hydroxylated wurtzite ZnO(0001) (5.6 bridging OH/nm²), surface Zn atom (bonded to 5 O; 1.1 Å below the adsorbate-free surface's top heavy atom; one of 2 alike) beside intact adsorbed MeOH, surface coverage 0.92 nm⁻² | HSE06 ΔSCF on r2SCAN+rVV10 geometries (remark: the slab has an unscreened polarization field; the slab's own field lowers the top's lines by roughly 0.2 eV against the substrate's; its calibration, in a metal, may not carry over; a bond of the surface opens) | core-level Zn 2p3/2 binding energy (from the vacuum level of the adsorbate-free surface, calibrated to one measured line): 1024.34 eV